Formula, Space group, Case, Functional, Remark, Result, lab value
SrReF6, "R-3, No. 148", -, r²SCAN, -, E_f -3.1 eV/atom, -
LaYO4, "P1, No. 1", -, HSE, -, avg. distance from Y to its 4 NNs 2.237 Å, -
La6Zn4AlIn, "I4/mmm, No. 139", -, HISS, -, density of states N(E) averaged over approximately EF ± 0.4 eV 0.752 states/eV per atom, -
Mg2GeSe4, "Fd-3m, No. 227", pressure: 1.5 GPa, PBE0, -, calculated band gap 0.9 eV, "Mg2GeSe4 (orthorhombic, Pnma) at ambient pressure: band gap 2.02 eV (single crystal)"
Hg2CdZnO4, "I-42m, No. 121", -, r²SCAN, -, V/N 16 Å3/atom, -
In2Al3As5, "I-4m2, No. 119", pressure: 1 GPa, GGA-PBEsol, -, V/N 24 Å3/atom, -
LaPdGe2Si, "I4mm, No. 107", under biaxial strain of +2% in the (100) plane, GGA-PBEsol, doubtful, elastic strain energy 5.689 meV per atom, -
Sc3As2S, "P-3m1, No. 164", -, LDA, -, density of states N(E) averaged over approximately EF ± 0.2 eV 0.293 states/eV per atom, -